{"compound": "4H-SiC", "system": "antisite silicon on the carbon sublattice complexed with the carbon vacancy (Si_C–V_C), 4H polytype, charge -1, spin 1/2, on the quasi-cubic site of C and the quasi-cubic site of C, about C1 symmetry", "method": "PBEsol on HSE06 geometries", "net spin on all the C atoms [electrons]": 0.30, "net spin on all the Si atoms [electrons]": 0.69}
{"compound": "quartz (SiO2)", "space_group": "P3221, #154", "system": "carbon at the oxygen position complexed with magnesium at the silicon position (C_O–Mg_Si), charge 0, spin 1, about C1 symmetry", "method": "DD-PBE0 on HSE06 geometries", "remark": "the ground state is unsure", "net spin on all the C atoms [electrons]": 1.60, "net spin on all the Mg atoms [electrons]": 0.01, "net spin on all the O atoms [electrons]": 0.29, "net spin on all the Si atoms [electrons]": 0.10}
{"compound": "hexagonal La2O3", "system": "carbon at the lanthanum position (C_La), charge +3, spin 1, about C1 symmetry", "method": "PBEsol on HSE06 geometries", "remark": "a lower, rearranged state exists; not fully relaxed", "net spin on all the C atoms [electrons]": 0.00, "net spin on all the La atoms [electrons]": -0.01, "net spin on all the O atoms [electrons]": 2.01}
{"compound": "monoclinic HfO2", "space_group": "P21/c", "system": "C on O's site next to Si on Hf's site, charge +1, spin 1/2, on the O site with 4 Hf at a mean 2.20 Å, about C1 symmetry", "method": "PBEsol on HSE06 geometries", "remark": "this charge is never the stable one", "net spin on all the C atoms [electrons]": 0.68, "net spin on all the Hf atoms [electrons]": 0.05, "net spin on all the O atoms [electrons]": 0.24, "net spin on all the Si atoms [electrons]": 0.03}